crystal, system, method, remark, Q_Bader of N (ground state) [e], q_Bader(N) with the core hole (hole charge included) [e], "ΔN_Bader of the adsorbate (core-hole state minus ground state, overestimates charge transfer)"
surface-hydroxylated m-ZrO2(-111) (4.5 OH_br/nm²), "N atom (in C12H33HfN4; bonded to 2 C and Hf; one of 2 alike) of reacted Hf(NEtMe)4 (turned into C12H33HfN4 (with H from the slab, on O and Zr)), 0.75 nm⁻² coverage", r2SCAN on r2SCAN+rVV10 geometries, other products may be lower, -1.26, -1.19, 0.17